Ta(110) with 0.8 Br per nm² on its terrace, etch step *Ta + *Br → TaBr(g) (the Ta is an adatom, and takes Br from the terrace), 1.23 nm² cell by r2SCAN+rVV10 => QTAIM charge of the reacting Br atom in the transition state -0.67 e